Simulation summary

r²SCAN+rVV10 predicts that tricarbonyl(cycloheptatriene)molybdenum adsorbed on clean C54-TiSi<sub>2</sub>(001) (slab cell with a surface area of 1.57 nm²) (remark: a lower, reacted state exists; includes a rearrangement of the surface; the adsorbed molecule has a nearly broken bond; the slab has a lower form) has a d<sub>min</sub>(Mo_molecule–Si_surface) of 2.52 Å, a d<sub>min</sub>(C_molecule–Ti_surface) of 2.24 Å, a d<sub>min</sub>(O_molecule–Ti_surface) of 2.24 Å, a maximum fractional increase in the molecule's Mo-C bond length upon adsorption of 79 % and a net molecular charge in the adsorbed state (Bader partitioning) of -1.49 e.